DFT results

1. the reaction Ru(acac)2(CO)* → Ru(acac)2* + CO* on Ru(0001), acac: acetylacetonate: rev-vdW-DF2 (remark: this method missed its lab check) activation barrier from the adsorbed reactant 0.42 eV